Calculated properties

OH-terminated anatase TiO2(001) with 4.7 terminal OH groups per nm², reaction O-H* + MgCp2 → O-Mg(C5H5)* + CpH (first ligand exchange), A = 1.28 nm² per surface cell
functional: HSE06-D3(BJ)//r2SCAN+rVV10
remark: r2SCAN+rVV10 missed its lab check on barriers; a structure isn't fully relaxed; charge probably enters the slab's conduction band, so it's sensitive to the k-mesh and method
surface reaction barrier from the adsorbed reactant, E_act: 0.45 eV

(-111) face of β-ZrF4, ligand transfer F* + GaCl3 → Cl* + GaFCl2, which hands Cl to a top Zr atom (originally bonded to 6 F), surface area of 1.80 nm² per cell
functional: rev-vdW-DF2//r2SCAN+rVV10
remark: r2SCAN+rVV10 missed its lab check on barriers; a higher saddle may lie on the way; a lower path may exist; the barrier may be largely the molecule's release from another site
forward activation barrier starting from the adsorbed reactant: 0.65 eV
relative energy of the transition state, with the separated reactants as zero: -0.14 eV
E_a,rev (from the adsorbed products): 0.11 eV
max_(i<j) (E_j − E_i) along the reaction path, including desorption: 1.42 eV

GaN(0001) with 0.75 ML OH and 0.25 ML H2O on the uppermost Ga atoms (ML per top Ga), reaction O-H* + AlMe3 → O-AlMe2* + CH4 (first ligand exchange), A = 1.05 nm² per surface cell
functional: rev-vdW-DF2//r2SCAN+rVV10
remark: r2SCAN+rVV10 missed its lab check on barriers; other bonds change too; the polar slab has an unscreened field
surface reaction barrier from the adsorbed reactant, E_act: 0.35 eV

α-AlF3(01-12) with a single AlF3 ad-unit, ligand transfer F* + AlCl3 → Cl* + AlFCl2, which hands Cl to the added Al atom (originally bonded to 5 F), surface area of 1.92 nm² per cell
functional: RPBE//r2SCAN+rVV10
remark: r2SCAN+rVV10 missed its lab check on barriers; a higher saddle may lie on the way; a lower path may exist; the barrier may be largely the molecule's release from another site
forward activation barrier starting from the adsorbed reactant: 1.20 eV
relative energy of the transition state, with the separated reactants as zero: 0.24 eV
E_a,rev (from the adsorbed products): 0.75 eV

(101) surface of α-cristobalite SiO2 with 4.9 Q³ silanols per nm², reaction O-GaMe2* + MeNH2 → O-GaMe(NHMe)* + CH4 (co-reactant's ligand exchange; following O-H* + GaMe3 → O-GaMe2* + CH4; the grafted Ga is bonded to one O and one OH of the surface), in-plane supercell area of 1.63 nm²
functional: r2SCAN+rVV10
remark: this method missed its lab check on barriers
E(TS) − E(adsorbed reactants): 1.29 eV
energy of the activated complex with the isolated reactants taken as zero: 0.09 eV
E_a,rev (from adsorbed products): 0.49 eV

otherwise H-covered Ge(110), reaction I* + H* → HI(g) (recombinative desorption) at two top atoms that face each other across a trough (Ge-I and Ge-H), 1.36 nm² cell
functional: HSE06-D3(BJ)//r2SCAN+rVV10
remark: r2SCAN+rVV10 missed its lab check on barriers; no saddle was found
reaction barrier: 2.85 eV

Si(111) surface with each topmost Si atom bonded to one Br atom, etch step (*Si)3SiBr + NH3(g) → (*Si)3Si(NH2) + HBr(g) (NH3 replacing Br), simulation cell of 1.15 nm²
functional: HSE06-D3(BJ)//r2SCAN+rVV10
remark: r2SCAN+rVV10 missed its lab check on barriers
E(TS) − E(adsorbed reactants): 1.45 eV
transition-state energy minus the sum of the isolated reactant energies: 1.30 eV
reverse barrier height measured from the adsorbed product state: 1.13 eV
ΔE_overall (maximum of later-state minus earlier-state energy, incl. desorption): 1.45 eV

AlN(0001) with H background coverage around the reaction site, reaction AlCl3(g) + NH2* → NH(AlCl2)* + HCl(g) (exchange with a surface group; the two bonds swap partners) at a surface Al atom, 75% H coverage of the top-layer atoms, H bonded to a neighbouring Al, lateral cell area 1.00 nm²
functional: r2SCAN+rVV10
remark: not checked against measurements; a higher saddle may lie on the way; a lower path may exist; no saddle was found; the surface rearranged as it relaxed
activation energy from the start of the reaction path: 3.23 eV

amorphous phase of TeO2, reaction Te-O + H2O → Te-OH + H-O of one molecule with one Te-O bond, single reaction site picked for a low TS: breaking bond 2.13 Å, first shell of attacked Te 4 O, first shell of leaving O 2 Te, angle at leaving atom 112°
functional: r2SCAN on r2SCAN+rVV10 geometries
remark: barely checked against measurements; a learned potential made the glass; other bonds change too; probably about 0.2 eV too low, to judge by coupled cluster on molecules; includes the molecule's move from another atom, where it may react more easily; a higher saddle may lie on the way
activation energy relative to the molecule's lowest-energy state next to the bond: 0.66 eV

otherwise uncovered (110) surface of AlSb, reaction CH3* + H* → CH4(g) (recombinative desorption) at two top atoms that face each other across a trough (Al-CH3 and Sb-H), A = 1.61 nm² per surface cell
functional: RPBE//r2SCAN+rVV10
remark: r2SCAN+rVV10 missed its lab check on barriers
reaction barrier: 1.09 eV
activation energy of the reverse reaction starting from the adsorbed products: 1.90 eV

Ru(10-10) with 6.5×10¹⁴ Cl/cm² on its terrace, etch step *RuO3 + *Cl → RuO3Cl(g) (the Ru is an adatom, and takes Cl from the terrace), surface area of 0.92 nm² per cell
functional: r2SCAN+rVV10
remark: not checked against measurements; a higher saddle may lie on the way; r2SCAN+rVV10's magnetism here may be an artefact
activation energy E_a: 0.37 eV
E_a,rev (from the adsorbed products): 0.99 eV

GaAs(110), outermost Ga atoms each bonded to one OH, outermost As atoms each bonded to one H, reaction O-H* + SiH3(NiPr2) → O-SiH3* + HNiPr2 (first ligand exchange), A = 1.35 nm² per surface cell
functional: ωB97M-V//r2SCAN+rVV10
remark: r2SCAN+rVV10 missed its lab check on barriers
surface reaction barrier from the adsorbed reactant, E_act: 0.82 eV
ΔE‡ measured from the infinitely separated reactants: 0.12 eV
activation energy of the reverse reaction starting from the adsorbed products: 1.46 eV
ΔE‡_overall, largest rise from any state to a subsequent one, desorption step included: 0.82 eV

amorphous phase of GeSe, reaction Ge-Se + HCl → Ge-Cl + H-Se of one molecule with one Ge-Se bond, at the bond with the lowest TS energy found
functional: r2SCAN+rVV10
remark: barely checked against measurements; a learned potential made the glass; probably about 0.2 eV too low, to judge by coupled cluster on molecules; the molecule may have easier ways to react; the attacked bond doesn't fully break
activation energy relative to the molecule's lowest-energy state next to the bond: 0.82 eV

hydroxylated rutile SnO2(110) at terminal and bridging OH coverages of 4.7 and 4.7 per nm², reaction O-Sn(iPr)(NMe2)2* + H2O → O-Sn(iPr)(NMe2)(OH)* + HNMe2 (co-reactant's ligand exchange; following O-H* + Sn(iPr)(NMe2)3 → O-Sn(iPr)(NMe2)2* + HNMe2; the grafted Sn is bonded to one O of the surface), A = 1.29 nm² per surface cell
functional: rev-vdW-DF2//r2SCAN+rVV10
remark: r2SCAN+rVV10 missed its lab check on barriers; a lower path may exist; sensitive to the slab's thickness
surface reaction barrier from the adsorbed reactant, E_act: 0.39 eV
ΔE‡ measured from the infinitely separated reactants: -0.26 eV

hydroxylated hexagonal La2O3(0001), with 10.0 OH per nm², reaction O-AlMe(OiPr)* + H2O → O-Al(OH)(OiPr)* + CH4 (co-reactant's ligand exchange; following O-H* + AlMe2(OiPr) → O-AlMe(OiPr)* + CH4; the grafted Al is bonded to one O and one OH of the surface), 1.20 nm² cell
functional: ωB97M-V//r2SCAN+rVV10
remark: r2SCAN+rVV10 missed its lab check on barriers
surface reaction barrier from the adsorbed reactant, E_act: 1.26 eV
ΔE‡ measured from the infinitely separated reactants: 0.56 eV
activation energy of the reverse reaction starting from the adsorbed products: 2.31 eV

hydroxylated m-HfO2(001) with 7.6 bridging OH per nm², reaction O-AlMe(OiPr)* + H2O → O-Al(OH)(OiPr)* + CH4 (co-reactant's ligand exchange; following O-H* + AlMe2(OiPr) → O-AlMe(OiPr)* + CH4; the grafted Al is bonded to two O and one OH of the surface), in-plane supercell area of 1.06 nm²
functional: r2SCAN+rVV10
remark: this method missed its lab check on barriers; the barrier may be largely the molecule's release from another site
E(TS) − E(adsorbed reactants): 1.13 eV
energy of the activated complex with the isolated reactants taken as zero: -0.03 eV
E_a,rev (from adsorbed products): 1.89 eV

pristine Co(0001) surface, reaction OH* → O* + H* (ligand's decomposition on a metal; following H2O → OH* + H), A = 0.84 nm² per surface cell
functional: r2SCAN+rVV10
remark: not checked against measurements
reaction barrier: 1.15 eV
reverse activation energy: 1.17 eV

(100)-oriented Si0.5Ge0.5 with a 2×1 surface whose dimer atoms each carry one F, etch step (*Si)SiF3 + *Ge-F → *Si-*Ge + SiF4(g), where the two that stay were already bonded before the step (SiF4 leaving, with a neighbour's F; once the site has reacted with 2 F2), Si–F = 1.56/1.58/1.60 Å and Si–Si = 2.33 Å at the reacting Si before scission of its 2.33 Å bond, 1.22 nm² supercell
functional: HSE06-D3(BJ)//r2SCAN+rVV10
remark: r2SCAN+rVV10 missed its lab check on barriers; one random arrangement of the alloy
activation barrier: 1.00 eV

hydroxylated α-Al2O3(0001) surface bearing 15.3 bridging OH per nm², reaction O-H* + Al(iPr)3 → O-Al(iPr)2* + C3H8 (first ligand exchange), in-plane supercell area of 1.37 nm²
functional: rev-vdW-DF2//r2SCAN+rVV10
remark: r2SCAN+rVV10 missed its lab check on barriers; the saddle covers only part of the step
E(TS) − E(adsorbed reactants): 0.67 eV
energy of the activated complex with the isolated reactants taken as zero: -0.75 eV
E_a,rev (from adsorbed products): 2.24 eV
effective activation barrier E_eff (maximum height of any state above any preceding state, desorption included): 0.67 eV

W(110) with a 0.5 ML p(2×1) O overlayer in threefold hollow sites, reaction Ti(NMe2)4 → Ti(NMe2)3* + NMe2* (dissociative adsorption), A = 1.13 nm² per surface cell
functional: r2SCAN+rVV10
remark: this method missed its lab check on barriers
surface reaction barrier from the adsorbed reactant, E_act: 0.12 eV
ΔE‡ measured from the infinitely separated reactants: -1.86 eV
reverse activation energy: 0.75 eV
energetic span δE, max(E_j − E_i) with state j after state i: 0.12 eV

amorphous SiOCN containing 11 atomic percent hydrogen (modeled as Si40O40N18C10H14), reaction Si-N + H2S → Si-SH + H-N of one molecule with one Si-N bond, at the bond with the lowest TS energy found
functional: r2SCAN+rVV10
remark: barely checked against measurements; the glass is a bond-switching model; probably about 0.2 eV too low, to judge by coupled cluster on molecules; the attacked bond doesn't fully break
activation energy relative to the molecule's lowest-energy state next to the bond: 0.68 eV

bare (010) face of alpha-phase MoO3, ligand transfer O* + SOF2 → O-SOF* + F*, which hands F to a top Mo atom (originally bonded to 6 O), surface area of 1.29 nm² per cell
functional: RPBE//r2SCAN+rVV10
remark: not checked against measurements; the slab may be too thin
forward activation barrier starting from the adsorbed reactant: 1.86 eV
relative energy of the transition state, with the separated reactants as zero: 2.16 eV
reverse activation energy: 0.84 eV
highest overall barrier between any state and a later state on the energy profile: 2.16 eV

amorphous phase of InGaZnO4, reaction Zn-O + NH3 → Zn-NH2 + H-O of one molecule with one Zn-O bond, representative site with a 1.97 Å Zn–O bond, target Zn bound to 5 O, leaving O bound to 1 Ga, 1 Zn and 1 In inclined at 99° and 126° to the bond
functional: r2SCAN+rVV10
remark: barely checked against measurements; a learned potential made the glass; other bonds change too; probably about 0.2 eV too low, to judge by coupled cluster on molecules; the search is unsure in glasses with a metal; includes the molecule's move from another atom, where it may react more easily; the attacked bond doesn't fully break
activation energy relative to the molecule's lowest-energy state next to the bond: 1.25 eV

amorphous Si2N2O with 1.7 NH2, 3.4 OH and 3.4 NH per nm², etch step (*NH)2(*O)Si(OH) + HF(g) + HF(g) → (*NH)(*O)SiF(OH) + *NH2 + HF(g) (HF breaking the Si-N back bond, with a second HF as the proton's relay), at the Si that starts bonded to O at 1.62, O at 1.66, N at 1.70 and N at 1.73 Å, whose 1.73 Å bond breaks, 1.18 nm² cell
functional: rev-vdW-DF2//r2SCAN+rVV10
remark: r2SCAN+rVV10 missed its lab check on barriers; a higher saddle may lie on the way; its edge-sharing tetrahedra may be unusually reactive; one patch of a glass that a learned potential made; one site of one small amorphous model; the surface is metastable, as it has a lower form
E(TS) − E(adsorbed reactants): 0.85 eV
transition-state energy minus the sum of the isolated reactant energies: -0.82 eV
reverse barrier height measured from the adsorbed product state: 0.74 eV